Calculated properties

DFT-PBEsol predicts that CdCu2O3 in Pmmn has a heat of formation of -0.7 eV per atom.
EAM (force field) predicts that AuTa$_2$W in Ama2, No. 40 has an average volume per atom of 18 Å³ per atom.
DFT-PBEsol predicts that the CuNi$_2$Ru$_2$ (110) surface in I4/mmm, No. 139 (t$_{film}$ = 7.4 Å) has a surface formation energy of 2.8 J m-2.
DFT-r2SCAN predicts that the CaCuSn (10-10) surface in P-62m, No. 189 (t$_{film}$ = 6.4 Å) has a surface formation energy of 1.0 J m-2.
PET-OMat-S+D3(BJ) (machine-learned potential) predicts that K$_8$Li$_3$NaP$_4$ in Imm2, No. 44 has a bulk elastic modulus of 20 GPa.
DFT-r2SCAN predicts that the CCaPRu$_2$ (100) surface in Cmcm, No. 63 (t$_{film}$ = 3.8 Å) has a work function Φ of 4.0 eV.
DFT-PBEsol predicts that Co$_2$Ni$_2$Pt in I4/mmm, No. 139 has a heat of formation of 0.0 eV per atom.
DFT (LDA) gives a neutral nitrogen interstitial in As$_2$CoU in P4/nmm, No. 129 (32 atoms/cell) a density of states within about 0.4 eV of the Fermi energy of 1.745 states/eV per atom, a spin polarization ratio near the Fermi energy of 30.63 %, a net μ$_{spin}$ per cell of 12.53 Bohr magnetons and a max. atomic spin moment m$_s$ of 1.198 Bohr magnetons.
rMS-RPBEl predicts that a neutral aluminum-on-antimony antisite defect in Al$_5$P$_4$Sb in I-4, No. 82 (40-atom supercell, referenced to the pure elements) (remark: doubtful: it includes the strain energy of another functional's geometry) has a defect formation energy of 3.0 eV.
DFT-r2SCAN gives a two-dimensional (2D) nanosheet of Ga$_2$InSeTe$_2$ in Cm, No. 8 (number of layers: 2) an ionization potential of 5.2 eV.
PBEsol+DMFT gives MnFeSi2 in P4/mmm a largest long-lived d-shell local moment in the paramagnetic state of 0.332 Bohr magnetons and a maximum instantaneous local moment of a d shell of 1.780 Bohr magnetons.
DFT-r2SCAN predicts that FeMoTi$_2$ in P4/mmm, No. 123 has a C$_{13}$ of 127.7 GPa, a C$_{33}$ of 294.7 GPa, a C$_{44}$ of 62.74 GPa, a ν$_H$ of 0.345, a speed of sound (longitudinal, polycrystalline) of 6.199 km/s and a transverse wave speed c$_T$ in a polycrystalline solid of 3.017 km/s.
r2SCAN+rVV10 gives the (10-10) surface of CuPtF6 in R-3 (5.8 Å film) an ionization potential of 8.9 eV.
DFT-PBEsol predicts that the Cd$_3$MgSTe$_3$ (11-20) surface in R3m, No. 160 (t$_{film}$ = 8.9 Å) has a surface formation energy of 0.3 J m-2.
DFT-PBEsol gives the Cl$_2$HgO$_2$Pb$_2$ (110) surface in C2/m, No. 12 (t$_{film}$ = 3.7 Å) an EA of 2.5 eV.
DFT-r2SCAN predicts that chlorine replacing oxygen (site 3 of 4) in Ba$_2$Cu$_3$LaO$_7$ in P4mm, No. 99 (1 out of 28) has a lattice parameter along the a axis of 3.990 angstrom, a cell length c of 11.55 angstrom, an average of the 2 shortest interatomic distances from the doping site of 2.175 angstrom and a relative variation of the volume per atom of 2.799 %.